Computed values

Compound & Space group & System & Functional & Result \\
\hline
tetragonal TiNi₂Zn & P4/mmm & - & HSE06 hybrid DFT & formation energy -0.33 eV per atom \\
orthorhombic InGa₄P₂As₃ & Imm2 & - & DFT (PBEsol) & mean atomic volume 22.6 Å³/atom \\
hydrogen bromide phase III & - & +1.2% (001) biaxial strain & GW (G0W0 from PBE) & calculated lowest direct bandgap 7.217 eV \\
ErRhIn5 & P4/mmm & - & MS1 & net magnetic moment μ 0.36 μB per atom \\